DFT results

crystal	space group	case	theory	result
GeHfO₈Si₂	I4̄m2	(001) in-plane biaxial strain of +0.8%	PBE0@PBE	theoretical band gap 3.55 eV
Mo₅Ti	P4/mmm	+2% axial strain along [100] at fixed cross-section	PBE	mean distance to the nearest neighbour 2.743 Å; shortest distance from Mo to its first shell of neighbours 2.729 Å; longest distance from Mo to its first shell of neighbours 2.781 Å
As₃Ga₅InP₃	Cm	(001) in-plane biaxial strain of -1.5%	r2SCAN	hole mass (harmonic mean over directions) 0.213 m_e; energy relative to the unstrained cell 4.797 meV/atom; mean in-plane stress, positive in tension -2.308 GPa
B₃FeNi₃	Cc	-	SevenNet-l3i5 (machine-learned potential)	formation energy -0.28 eV/atom
Li3As	P63/mmc	-	B3PW91	theoretical band gap 1.83 eV
C₂InNb	P6₃mc	-	PBEsol	mean distance to the nearest neighbour 2.047 Å; lattice constant a 3.558 Å; lattice constant c 10.94 Å
CoNi2B3	Cmcm	-	r2SCAN	formation energy -0.26 eV/atom
Hg₃Mg₅S₄Se₄	R3m	-	PET-OMat-S (machine-learned potential)	volume 26.4 Å³/atom
2H-CSi	-	(0001) in-plane biaxial strain of +2%	GFN1-xTB (tight binding)	energy relative to the unstrained cell 13.33 meV/atom; mean in-plane stress, positive in tension 9.142 GPa
Br₄Cd₃F₂	I4/mmm	3 GPa	PBE	lattice constant a 7.821 Å; lattice constant c 8.469 Å; density 4.455 g/cm³; mean distance to the nearest neighbour 2.428 Å; shortest distance from Cd to its first shell of neighbours 2.117 Å; longest distance from Cd to its first shell of neighbours 2.677 Å
Ge₂Si₄W₃	Fmm2	+1.6% biaxial (010) strain at constant perpendicular cell length	r2SCAN	energy relative to the unstrained cell 12.22 meV/atom; mean in-plane stress, positive in tension 8.504 GPa
Y6ScInN8	C2/m	+2.4% uniaxial strain along [001]	PBEsol0	theoretical smallest direct gap 2.251 eV